Calculations on a single gas-phase pair of neutral Ne and Xe atoms (lowest potential curve found, separated-atom asymptote set to zero) with scalar-relativistic MP2 (remark: the same calculation in r2SCAN missed its lab check on noble gases' repulsion below 80 eV; less sure, as one determinant describes the pair poorly) yield an interatomic potential energy U(r) at r = 0.45 Å of 1424.4 eV.